DFT results

According to HSE06, hexagonal chromium disilicide (-3% equibiaxial strain in (0001), other strain components zero) has a calculated band gap of 1.43 eV. Measurements on unstrained CrSi2 (C40 hexagonal, P6222) find a band gap of 0.35 eV (indirect).

At the PBEsol level, tetragonal sodium zinc arsenate (NaZnAsO4) [I-4] shows an elastic constant C33 of 29.64 GPa, an elastic constant C44 of 27.72 GPa, a Poisson's ratio (Hill average) of 0.298, a longitudinal speed of sound in a polycrystal of 3.866 km/s, a transverse speed of sound in a polycrystal of 2.075 km/s and an elastic Debye temperature of 283.8 K.

At the r²SCAN level, LaIrSiC [P4/nmm] shows a resistivity from phonons at 300 K (in the basal plane) of 30.91 μΩ cm, a resistivity from phonons at 300 K (along c) of 20.01 μΩ cm, an electron-phonon coupling constant λ of 0.168 and an electrons' mean free path at 300 K of 20.77 nm.

At the PBEsol level, WAlO4 [C2/m] (+3% shear strain between [100] and [010]) shows a lowest optical phonon at the zone centre (negative if imaginary) of 154.7 cm⁻¹.

At the LDA level, tetragonal AgNi2VS4 [P-42m] (remark: doubtful: it includes the strain energy of another functional's geometry) shows an energy of formation of -0.62 eV/atom.

According to HSE06, LiAg2Ga3O6 [C2/m] (remark: doubtful: the cell and its end members may not have kept one structure) has an energy of mixing from AgGaO2 and LiGaO2 in the R-3m structure of 75.98 meV/atom.

According to r²SCAN+D3(BJ), cubic double perovskite strontium aluminum tantalate has a volume of 11.7 Å³/atom.

According to MACE-MPA-0 (machine-learned potential), orthorhombic RbNa2AuO2 [Pnnm] has an energy of formation of -1.17 eV/atom.

At the r²SCAN+D3(BJ) level, Ar [Pm-3n] (at 1.5 GPa) (remark: without LO-TO splitting) shows a top optical phonon of 176 cm-1.

At the LDA level, rhombohedral ordered PbSi1.5Ge2.5 [R3m] shows a density of states within about 0.2 eV of the Fermi level of 0.141 states/eV per atom.

According to r²SCAN, Mg2AlNO2 [Cmc21] has a density of 2.951 g/cm³, a mean distance to the nearest neighbour of 1.894 Å, a lattice constant a of 9.523 Å, a lattice constant b of 5.606 Å, a lattice constant c of 5.127 Å and a mean distance from the Mg site to its 4 nearest neighbours of 2.011 Å.

At the MS2 level, rhombohedral CsAg2RhF6 [R-3] shows a mean electron mass of 0.54 m_e.